Simulation summary

ωB97M-V//r2SCAN+rVV10 predicts that the reaction O-H* + Mo(NtBu)2(NMe2)2 → O-Mo(NtBu)2(NMe2)* + HNMe2 (Mo(NtBu)2(NMe2)2 = bis(tert-butylimido)bis(dimethylamido)molybdenum) at a full inhibitor layer of (dimethylamino)trimethylsilane (bound by SiMe3(NMe2) + H* → SiC3H9* + C2H7N; 2.7 per nm²) on amorphous Al2O3 surface bearing 7.2 OH groups per nm² (1.11 nm² cell) (remark: not checked against measurements; one patch of a glass that a learned potential made; the slab has a lower form) has an E_TS − E(separated reactants) of 1.84 eV, a transition-state destabilization by the inhibitor (positive if raised), inhibited minus uninhibited surface at their respective best sites of 3.09 eV, a reaction energy with the products still adsorbed, referenced to the separated reactants of 1.05 eV and an overall reaction energy, separated reactants to separated products of 0.54 eV.
HSE06-D3(BJ)//r2SCAN+rVV10 gives the reaction O-H* + Hf(MeCp)2Me2 → O-Hf(MeCp)2Me* + CH4 (Hf(MeCp)2Me2 = dimethylbis(methylcyclopentadienyl)hafnium) at a full inhibitor layer of bis(dimethylamino)dimethylsilane (bound by SiMe2(NMe2)2 + H* → SiC4H12N* + C2H7N; 1.7 per nm²) on amorphous HfO2 with 6.7 OH per nm² (1.19 nm² cell) (remark: not checked against measurements; one patch of a glass that a learned potential made) an E_TS − E(separated reactants) of 0.96 eV, a transition-state destabilization by the inhibitor (positive if raised), inhibited minus uninhibited surface at their respective best sites of 1.58 eV, a reaction energy with the products still adsorbed, referenced to the separated reactants of -1.66 eV and an overall reaction energy, separated reactants to separated products of -1.36 eV.
optB88-vdW//r2SCAN+rVV10 predicts that the reaction Ru(tmm)(CO)3 → Ru(tmm)(CO)2* + CO (Ru(tmm)(CO)3 = tricarbonyl(trimethylenemethane)ruthenium) at a full inhibitor layer of benzotriazole (bound by benzotriazole + OH* → C6H4N3* + H2O; 2.1 per nm²), less one molecule per cell, on amorphous SiO2 surface bearing 4.1 OH groups per nm² (1.45 nm² cell) (remark: not checked against measurements; a lower path may exist; from a constrained structure, not a true saddle; one patch of a glass that a learned potential made; the reference layer relaxed to a lower form; the slab has a lower form) has an E_TS − E(separated reactants) of 1.20 eV, a transition-state energy relative to the adsorbed state of 2.15 eV and a transition-state destabilization by the inhibitor (positive if raised), inhibited minus uninhibited surface at their respective best sites of 0.50 eV.
optB88-vdW//r2SCAN+rVV10 predicts that the reaction [C4H9S]* + MoCl5 → Cl* + [C4H9S]MoCl4* at a full inhibitor layer of butanethiol (bound by BuSH → C4H9S* + ½ H2; 5.9 per nm²) on bare Mo(110) (1.54 nm² cell) (remark: not checked against measurements; from a constrained structure, not a true saddle; the top may be a constrained point on the way into the layer) has an E_TS − E(separated reactants) of 1.51 eV.